compound & case & method & remark & nearest-neighbor La–C distance [angstrom] & La–C distance (2nd to 4th nearest C atoms) [angstrom] \\
\hline
diamond (C) & substitutional lanthanum atom, charge state q = 0, spin S = 1/2 & GGA-PBEsol & rough, as its electronic state depends on the k-points & 1.97 & 2.05 \\